Relaxed structures from a DFT study of Ge on B's site at the B core of the 90° Shockley partial in BAs (F-43m)

They can include metastable forms and reference structures, such as a clean host or a free molecule. Learned potentials proposed many of the starting structures, and made any amorphous part.

The defect in the dipole's cell (As288B287Ge, charge +1), relaxed in r2SCAN:
576
Lattice="16.5858 -16.6472 0.0114 18.557 16.6472 -0.0169 0 0 13.5337" pbc="T T T"
As 17.323 -14.205 0.021
B 19.233 -13.494 0.02
As 13.287 -11.443 0.016
As 19.149 -11.424 0.014
B 15.239 -10.74 0.017
B 21.066 -10.702 0.008
As 9.282 -8.681 0.016
As 15.204 -8.659 0.013
As 21.038 -8.648 0.007
B 17.162 -7.968 0.013
As 17.181 -5.892 0.013
As 22.986 -5.913 0.003
B 24.93 -5.252 0.018
B 7.255 -5.178 0.009
B 13.266 -5.185 0.008
B 19.144 -5.203 0.009
As 24.964 -3.203 0.03
As 13.346 -3.101 0.008
As 19.226 -3.129 0.01
B 3.215 -2.429 0.022
B 15.359 -2.421 0.009
B 21.197 -2.448 0.001
As 15.58 -0.347 0.022
B 0.984 0.356 0.03
B 17.564 0.351 0.005
As 17.801 2.423 0.009
As 29.997 2.378 0.016
B 25.825 3.016 0.035
B 19.788 3.119 0.007
B 31.937 3.128 0.01
As 25.849 5.134 0.016
As 14.08 5.232 0.002
As 19.891 5.195 0.007
B 27.84 5.845 0.004
B 16.025 5.906 0.005
B 21.874 5.876 0.009
As 16.057 7.969 0.005
As 21.906 7.962 0.006
B 12.192 8.649 0.011
B 17.998 8.662 0.002
B 23.875 8.653 0.01
As 12.184 10.687 0.03
As 17.978 10.734 0.001
As 23.857 10.748 0.002
B 14.107 11.38 -0.005
B 19.915 11.433 0
As 19.838 13.51 0
B 15.943 14.182 -0.008
B 26.906 -2.579 0.109
As 2.986 -0.339 0.062
B 6.732 0.388 0.066
B 11.605 0.524 0.278
As 27.213 -0.585 0.411
B 9.943 0.508 0.979
As 29.491 -0.553 1.544
As 9.083 2.406 1.512
B 10.282 -5.134 1.648
As 10.303 -3.019 1.587
B 7.355 5.973 1.641
As 14.407 -14.213 1.71
B 16.332 -13.5 1.713
As 16.236 -11.429 1.707
As 22.033 -11.395 1.692
B 12.257 -10.784 1.707
B 18.171 -10.731 1.706
As 12.237 -8.674 1.699
As 18.137 -8.66 1.703
As 23.927 -8.643 1.678
B 8.291 -7.967 1.709
B 14.213 -7.974 1.706
B 20.078 -7.962 1.7
B 25.868 -7.991 1.696
As 25.87 -5.963 1.706
As 14.232 -5.881 1.706
As 20.095 -5.898 1.7
As 8.29 -5.843 1.696
B 16.214 -5.198 1.705
B 22.044 -5.217 1.697
As 22.112 -3.15 1.698
As 4.243 -3.104 1.716
As 16.297 -3.118 1.709
B 29.703 -2.579 1.696
B 24.063 -2.487 1.714
B 6.2 -2.367 1.728
B 12.388 -2.369 1.682
B 18.286 -2.428 1.701
As 18.485 -0.355 1.692
As 24.238 -0.405 1.683
B 20.486 0.343 1.668
B 33.231 0.349 1.683
B 14.701 0.358 1.726
As 14.907 2.432 1.704
As 20.749 2.412 1.691
As 3.629 2.455 1.706
B 28.872 2.983 1.704
B 16.868 3.127 1.702
B 22.783 3.077 1.692
B 5.505 3.197 1.686
Ge 11.16 3.3 1.708
As 28.828 5.12 1.695
As 16.967 5.199 1.698
As 22.86 5.168 1.697
As 11.204 5.565 1.696
B 24.86 5.833 1.717
B 18.929 5.893 1.697
B 13.185 5.982 1.7
As 13.184 8.013 1.706
As 18.967 7.969 1.696
As 24.878 7.953 1.702
B 15.109 8.68 1.698
B 20.926 8.663 1.696
As 15.082 10.728 1.697
As 20.91 10.747 1.694
B 17 11.428 1.692
B 22.864 11.456 1.695
As 16.923 13.492 1.686
B 18.832 14.203 1.69
As 18.617 16.293 1.696
B 27.804 -5.315 1.755
As 27.8 -3.288 1.799
As 12.739 -0.301 1.769
B 3.959 0.377 1.766
As 26.739 2.316 1.776
As 6.028 -0.266 1.863
B 26.194 0.286 1.938
As 9.853 -0.264 3.041
B 9.406 -2.318 3.293
As 32.279 -0.382 3.343
B 23.304 0.308 3.345
B 30.236 0.312 3.316
B 8.302 3.284 3.281
As 8.321 5.309 3.312
As 17.328 -14.204 3.404
B 19.236 -13.49 3.407
As 13.282 -11.45 3.396
As 19.148 -11.425 3.398
B 15.236 -10.745 3.397
B 21.068 -10.718 3.392
As 9.28 -8.684 3.398
As 15.204 -8.665 3.395
As 21.035 -8.663 3.39
B 11.251 -7.958 3.386
B 17.162 -7.971 3.394
B 22.966 -7.978 3.378
As 17.182 -5.896 3.394
As 22.971 -5.939 3.387
As 11.258 -5.841 3.369
B 24.911 -5.31 3.393
B 13.255 -5.169 3.398
B 19.143 -5.204 3.391
B 7.309 -5.114 3.397
As 24.927 -3.293 3.398
As 30.642 -3.203 3.408
As 13.314 -3.076 3.409
As 19.224 -3.132 3.39
As 7.296 -2.978 3.392
B 3.198 -2.433 3.4
B 15.343 -2.413 3.405
B 21.187 -2.445 3.386
As 21.352 -0.369 3.371
As 2.969 -0.341 3.414
As 15.561 -0.34 3.442
B 0.993 0.358 3.39
B 17.57 0.352 3.409
As 17.806 2.424 3.394
As 23.717 2.366 3.414
As 29.966 2.385 3.376
As 6.431 2.558 3.414
B 14.027 3.138 3.42
B 19.796 3.117 3.385
B 31.925 3.117 3.377
As 25.844 5.128 3.434
As 14.068 5.213 3.399
As 19.897 5.196 3.387
B 27.84 5.837 3.395
B 16.018 5.893 3.391
B 21.881 5.88 3.387
B 10.227 6.022 3.416
As 10.237 8.039 3.411
As 16.052 7.96 3.39
As 21.915 7.972 3.385
B 12.196 8.65 3.407
B 17.994 8.657 3.388
B 23.891 8.672 3.389
As 12.19 10.682 3.424
As 17.975 10.729 3.385
As 23.886 10.784 3.383
B 14.105 11.39 3.397
B 19.91 11.428 3.384
As 19.829 13.503 3.38
B 15.94 14.184 3.376
B 26.825 -2.591 3.507
B 11.807 0.319 3.474
B 25.815 3.009 3.477
As 12.132 2.369 3.577
B 6.921 0.563 3.691
As 26.515 -0.588 3.811
B 8.568 0.549 4.4
As 24.225 -0.561 4.929
As 9.183 2.514 4.931
As 10.294 -3.021 5.045
B 33.22 0.347 5.046
B 7.365 5.959 5.034
As 14.391 -14.217 5.089
B 16.323 -13.507 5.094
As 16.231 -11.434 5.091
As 22.03 -11.385 5.093
B 12.281 -10.751 5.088
B 18.167 -10.736 5.09
As 12.253 -8.658 5.078
As 18.132 -8.666 5.087
As 23.931 -8.646 5.068
B 8.289 -7.971 5.09
B 14.222 -7.965 5.085
B 20.072 -7.971 5.082
B 25.861 -7.961 5.105
As 14.24 -5.88 5.084
As 20.086 -5.911 5.083
As 25.867 -5.938 5.105
As 8.29 -5.849 5.085
B 27.807 -5.298 5.127
B 16.22 -5.198 5.085
B 22.029 -5.24 5.078
B 10.276 -5.136 5.067
As 22.081 -3.191 5.078
As 4.223 -3.123 5.084
As 16.308 -3.122 5.087
B 24.021 -2.574 5.075
B 29.662 -2.503 5.088
B 6.158 -2.372 5.082
B 12.345 -2.382 5.133
B 18.295 -2.427 5.083
As 18.498 -0.353 5.092
As 29.48 -0.409 5.056
B 20.477 0.348 5.072
B 3.842 0.372 5.119
As 14.928 2.436 5.116
As 20.736 2.419 5.083
As 3.62 2.46 5.093
B 16.887 3.124 5.094
B 22.752 3.1 5.083
B 28.954 3.087 5.095
B 5.497 3.218 5.104
B 11.12 3.176 5.119
As 11.181 5.241 5.071
As 16.971 5.199 5.085
As 22.849 5.182 5.084
As 28.879 5.174 5.083
B 13.124 5.907 5.088
B 18.933 5.89 5.08
B 24.847 5.857 5.1
As 13.149 7.957 5.092
As 18.968 7.966 5.079
As 24.872 7.964 5.086
B 15.087 8.642 5.081
B 20.925 8.657 5.078
As 15.075 10.697 5.079
As 20.907 10.739 5.074
B 16.994 11.418 5.075
B 22.857 11.443 5.074
As 16.924 13.491 5.07
B 18.837 14.201 5.071
As 18.629 16.292 5.059
As 27.798 -3.268 5.161
As 5.796 -0.289 5.17
B 14.594 0.362 5.153
As 26.987 2.35 5.165
As 12.515 -0.306 5.272
B 27.53 0.309 5.327
As 8.673 -0.273 6.406
B 9.136 -2.336 6.664
As 21.432 -0.378 6.729
As 32.355 -0.375 6.748
B 23.484 0.309 6.701
B 30.413 0.307 6.716
As 23.757 2.376 6.745
B 8.338 3.256 6.662
As 8.319 5.284 6.717
As 17.321 -14.205 6.79
B 19.23 -13.495 6.792
As 13.286 -11.443 6.782
As 19.149 -11.424 6.783
B 15.238 -10.74 6.784
B 21.065 -10.7 6.779
As 9.282 -8.681 6.783
As 15.204 -8.66 6.78
As 21.037 -8.647 6.776
B 11.257 -7.969 6.768
B 17.161 -7.968 6.779
B 22.973 -7.961 6.762
As 11.273 -5.864 6.751
As 17.181 -5.893 6.779
As 22.985 -5.913 6.772
B 7.257 -5.174 6.776
B 13.268 -5.191 6.779
B 19.143 -5.203 6.775
B 24.928 -5.248 6.792
As 24.963 -3.2 6.799
As 30.643 -3.222 6.762
As 7.189 -3.082 6.769
As 13.35 -3.11 6.784
As 19.226 -3.13 6.776
B 3.214 -2.43 6.789
B 15.361 -2.424 6.779
B 21.197 -2.448 6.768
As 2.986 -0.34 6.829
As 15.585 -0.349 6.796
B 0.984 0.355 6.798
B 6.74 0.392 6.841
B 17.568 0.35 6.774
As 17.811 2.423 6.783
As 29.996 2.377 6.782
As 6.483 2.486 6.773
As 12.069 2.547 6.822
B 25.825 3.016 6.802
B 19.795 3.12 6.777
B 31.936 3.128 6.776
B 14.007 3.179 6.782
As 25.849 5.134 6.783
As 14.081 5.23 6.78
As 19.894 5.195 6.775
B 27.84 5.844 6.771
B 16.024 5.906 6.774
B 21.875 5.877 6.776
B 10.245 5.951 6.755
As 10.249 7.984 6.763
As 16.055 7.966 6.774
As 21.907 7.962 6.773
B 12.189 8.642 6.784
B 17.996 8.662 6.77
B 23.876 8.654 6.777
As 12.182 10.681 6.8
As 17.977 10.732 6.768
As 23.859 10.75 6.769
B 14.105 11.376 6.763
B 19.914 11.433 6.767
As 19.837 13.509 6.767
B 15.942 14.18 6.759
B 26.906 -2.578 6.877
B 11.605 0.559 7.073
As 27.213 -0.584 7.179
B 9.95 0.558 7.758
As 29.491 -0.554 8.311
As 9.323 2.536 8.291
As 23.929 -8.648 8.445
B 10.282 -5.132 8.415
As 10.305 -3.015 8.355
As 24.237 -0.402 8.45
B 20.49 0.343 8.435
B 33.229 0.348 8.45
B 7.359 5.968 8.409
As 14.404 -14.214 8.476
B 16.327 -13.501 8.479
As 16.235 -11.43 8.474
As 22.036 -11.396 8.458
B 12.257 -10.785 8.473
B 18.17 -10.73 8.472
As 12.238 -8.676 8.466
As 18.136 -8.66 8.469
B 8.292 -7.966 8.476
B 14.214 -7.977 8.474
B 20.076 -7.96 8.467
B 25.871 -7.999 8.463
As 25.872 -5.969 8.472
As 14.234 -5.887 8.474
As 20.094 -5.897 8.467
As 8.291 -5.842 8.463
B 27.803 -5.316 8.522
B 16.215 -5.2 8.473
B 22.043 -5.216 8.464
As 4.242 -3.105 8.483
As 16.3 -3.121 8.476
As 22.112 -3.15 8.465
B 29.702 -2.58 8.463
B 24.062 -2.483 8.481
B 6.198 -2.368 8.494
B 12.39 -2.367 8.45
B 18.289 -2.43 8.468
As 18.489 -0.356 8.46
As 12.735 -0.297 8.538
B 3.96 0.375 8.532
B 14.699 0.361 8.494
As 26.739 2.316 8.543
As 14.91 2.439 8.472
As 20.756 2.412 8.458
As 3.633 2.454 8.471
B 28.871 2.983 8.471
B 16.873 3.127 8.47
B 22.787 3.078 8.459
B 5.51 3.195 8.451
B 11.172 3.308 8.454
As 28.828 5.119 8.462
As 16.97 5.199 8.466
As 22.861 5.168 8.464
As 11.204 5.312 8.461
B 24.861 5.834 8.484
B 13.142 5.939 8.466
B 18.931 5.893 8.464
As 13.159 7.975 8.473
As 18.967 7.969 8.463
As 24.879 7.954 8.469
B 15.09 8.659 8.465
B 20.925 8.663 8.463
As 15.073 10.714 8.464
As 20.91 10.746 8.461
B 16.994 11.42 8.459
B 22.864 11.455 8.462
As 16.92 13.487 8.453
B 18.829 14.2 8.456
As 18.614 16.29 8.462
As 27.799 -3.289 8.566
As 6.028 -0.27 8.63
B 26.194 0.287 8.705
As 9.845 -0.248 9.788
B 8.339 3.276 10.01
B 22.965 -7.979 10.142
As 11.259 -5.842 10.134
B 9.403 -2.308 10.054
As 21.353 -0.369 10.139
As 32.278 -0.383 10.109
B 23.305 0.309 10.112
B 30.236 0.312 10.083
As 29.965 2.385 10.143
As 12.029 2.475 10.112
B 31.924 3.117 10.144
As 8.327 5.299 10.079
B 10.245 5.974 10.141
As 23.886 10.783 10.15
As 19.828 13.502 10.146
B 15.939 14.182 10.143
As 17.323 -14.205 10.167
B 19.229 -13.491 10.166
As 13.281 -11.45 10.163
As 19.147 -11.425 10.163
B 15.236 -10.746 10.164
B 21.067 -10.717 10.155
As 9.28 -8.685 10.165
As 15.204 -8.666 10.163
As 21.034 -8.662 10.155
B 11.251 -7.959 10.152
B 17.161 -7.972 10.161
As 17.182 -5.897 10.161
As 22.97 -5.939 10.152
B 24.91 -5.307 10.154
B 13.256 -5.173 10.163
B 19.142 -5.204 10.159
B 7.309 -5.114 10.163
As 24.926 -3.29 10.162
As 30.641 -3.206 10.174
As 13.316 -3.081 10.17
As 19.225 -3.132 10.158
As 7.296 -2.978 10.157
B 3.196 -2.435 10.165
B 15.345 -2.415 10.17
B 21.187 -2.444 10.153
As 2.966 -0.343 10.178
As 15.563 -0.342 10.204
B 0.991 0.357 10.155
B 11.787 0.385 10.206
B 17.573 0.351 10.175
As 17.816 2.424 10.154
As 23.718 2.366 10.182
As 6.458 2.554 10.154
B 25.815 3.009 10.245
B 13.981 3.143 10.156
B 19.802 3.117 10.15
As 25.844 5.128 10.201
As 14.067 5.21 10.154
As 19.898 5.196 10.153
B 27.84 5.837 10.162
B 16.016 5.893 10.155
B 21.882 5.88 10.154
As 10.249 8.001 10.152
As 16.049 7.957 10.154
As 21.916 7.972 10.152
B 12.193 8.642 10.167
B 17.991 8.656 10.154
B 23.891 8.672 10.156
As 12.189 10.674 10.188
As 17.973 10.727 10.151
B 14.102 11.386 10.162
B 19.909 11.427 10.15
B 26.825 -2.59 10.273
B 6.917 0.558 10.453
As 26.515 -0.588 10.578
B 8.563 0.546 11.155
As 24.225 -0.561 11.696
As 9.178 2.51 11.683
As 12.253 -8.658 11.845
As 23.931 -8.648 11.829
B 20.072 -7.972 11.848
B 25.861 -7.963 11.839
As 20.086 -5.912 11.85
B 22.029 -5.24 11.844
B 10.275 -5.137 11.831
As 22.081 -3.191 11.845
As 4.221 -3.125 11.849
As 10.292 -3.022 11.801
B 24.021 -2.574 11.84
B 6.155 -2.375 11.845
As 29.48 -0.409 11.822
B 20.477 0.348 11.839
B 33.22 0.347 11.813
As 14.925 2.436 11.839
As 3.615 2.46 11.844
B 16.885 3.124 11.841
B 5.49 3.218 11.836
B 11.114 3.179 11.769
As 11.179 5.242 11.823
As 16.97 5.199 11.846
As 28.879 5.174 11.85
B 13.123 5.906 11.844
B 18.932 5.89 11.846
B 7.365 5.956 11.794
As 18.968 7.965 11.844
B 15.087 8.642 11.845
B 20.925 8.657 11.844
As 15.075 10.697 11.844
As 20.906 10.738 11.841
B 16.994 11.418 11.842
B 22.856 11.441 11.841
As 16.924 13.491 11.837
B 18.837 14.201 11.838
As 18.629 16.292 11.826
As 14.391 -14.217 11.855
B 16.323 -13.507 11.86
As 16.231 -11.434 11.858
As 22.029 -11.386 11.853
B 12.281 -10.751 11.855
B 18.167 -10.736 11.856
As 18.132 -8.666 11.854
B 8.289 -7.971 11.857
B 14.222 -7.965 11.852
As 8.289 -5.85 11.851
As 14.24 -5.88 11.85
As 25.868 -5.939 11.857
B 27.807 -5.299 11.889
B 16.22 -5.198 11.852
As 27.798 -3.268 11.926
As 16.308 -3.122 11.853
B 29.662 -2.503 11.853
B 12.341 -2.378 11.878
B 18.295 -2.427 11.85
As 18.498 -0.353 11.859
As 5.789 -0.293 11.93
B 3.837 0.371 11.882
B 14.59 0.364 11.908
As 26.987 2.35 11.932
As 20.736 2.419 11.85
B 22.752 3.1 11.852
B 28.954 3.087 11.863
As 22.849 5.182 11.851
B 24.846 5.857 11.868
As 13.148 7.957 11.853
As 24.872 7.964 11.853
As 12.505 -0.3 11.99
B 27.53 0.309 12.093
As 8.661 -0.297 13.151
B 9.133 -2.351 13.423
As 12.153 2.455 13.368
B 8.292 3.255 13.388
B 11.257 -7.968 13.535
B 22.974 -7.961 13.525
As 11.272 -5.863 13.516
As 30.644 -3.22 13.528
As 7.185 -3.089 13.534
As 21.431 -0.378 13.496
As 32.356 -0.374 13.515
B 23.483 0.308 13.468
B 30.414 0.307 13.483
As 23.755 2.375 13.513
As 6.441 2.488 13.509
B 14.045 3.175 13.521
As 8.312 5.285 13.484
B 10.227 5.994 13.484
As 10.238 8.019 13.506
